{"compound": "macedonite (lead(II) titanate)", "system": "(111) slab", "method": "r2SCAN meta-GGA", "specific surface energy [J m⁻²]": 0.92}